monoclinic TaSn<sub>3</sub>Se<sub>8</sub> (space group P2/m, no. 10), +0.5% (010) biaxial strain
functional: r2SCAN+D3(BJ)
density of states within about 0.4 eV of the Fermi level: 0.175 states/eV per atom
energy relative to the unstrained cell: 0.270 meV/atom
mean in-plane stress, positive in tension: 0.389 GPa

half-Heusler MnPdSb, ferromagnetic
functional: AM05
density of states within about 0.4 eV of the Fermi level: 0.308 states/eV per atom
spin polarisation near the Fermi level: 45.70 %
largest spin moment on one atom: 4.136 μB
experimental value: MnPdSb (half-Heusler, F-43m): ordered moment = 3.95 μB (for Mn, spin moment only, XMCD sum rules)